Calculated properties

crystal; space group; case; theory; remark; result
Si2CGe; P-4m2; Ge-site As, 1/8 substitution; DFT-PBE; -; density of states within about 0.4 eV of the Fermi level 0.139 states/eV per atom
nickel copper oxide (NiCuO4); Imma; -; DFT-PBE; doubtful; "density of states within about 0.4 eV of the Fermi level 0.462 states/eV per atom; spin polarisation near the Fermi level 41.03 %"
Ge5C; P-62m; -; GFN1-xTB (tight binding); -; density of states within about 0.4 eV of the Fermi level 0.066 states/eV per atom
α-titanium; P63/mmc; -; DFT-PBE; -; density of states within about 0.4 eV of the Fermi level 1.189 states/eV per atom